Computed values

Ta at the Σ3 (112)[1-10] coherent twin boundary in bcc Mo (1.37 solute atoms/nm²) was studied in PBEsol (remark: the same calculation in r2SCAN missed its lab check; the solute's site lies off the boundary plane), where its minimum segregation energy over all sites, relative to the most stable bulk Mo site (negative if bound) equals 0.04 eV.